Calculated properties

| Crystal | Space group | System | Functional | Remark | Result |
|---|---|---|---|---|---|
| Pt2Au | - | slab model of the (0001) surface, ~14 Å thick ({111} of the parent cubic lattice), outermost Pt replaced by Ni | GGA-PBEsol | - | electron work function 5.01 eV |
| Sr2Rh4AgSn3 | P-4m2, tetragonal | - | SOGGA11 | - | density of states within about 0.4 eV of the Fermi energy 0.474 states/eV per atom |
| ordered ScTa0.5Nb0.5O4 | I-4, tetragonal | - | GGA-PBEsol | - | ε(0) 48.0 |
| CoNiAuCuN | Pmmm, orthorhombic | - | PBEsol+DMFT | - | calculated energy band gap 0.00 eV |
| Sr2PdO4 | Pbam, orthorhombic | - | r2SCAN meta-GGA | - | CBM effective mass 1.64 m_0 |
| MgZrRh | Pnma, orthorhombic | (0 0 1) surface, 16.3 Å slab | HSE06 hybrid DFT | - | calculated energy band gap 0.00 eV |
| Cs2MoF5 | P4/mmm, tetragonal | neutral interstitial cesium, 32 atoms per supercell | TM | - | calculated widest gap in the density of states around EF 1.797 eV; calculated energy gap between occupied and unoccupied states 0.000 eV |
| ZnV2O4 | I41/amd | Ga substituting for V, 1 in 8 | DFT-LDA | doubtful: it includes the strain energy of another functional's geometry | substitution energy 1.22 eV |
| Zr4P3S | R-3m, rhombohedral | neutral phosphorus monovacancy (site 2 of 2), 32-atom supercell, referenced to the pure elements | OFR2 | doubtful: it includes the strain energy of another functional's geometry | defect formation energy 3.36 eV |
| HfTaS2Te2 | P3m1, trigonal | neutral tellurium monovacancy (next to 3 Ta), 24 atoms per supercell | DFT-LDA | - | density of states within about 0.4 eV of the Fermi energy 0.396 states/eV per atom |
| V10Ge7 | P-31m, trigonal | - | r2SCAN meta-GGA | - | unit-cell parameter a 7.358 Å; c-axis length 5.013 Å |
| Mg2Al2S3Te2 | P-3m1, trigonal | two-dimensional structure, 2 layers thick | sX-LDA | - | ionization potential 5.84 eV |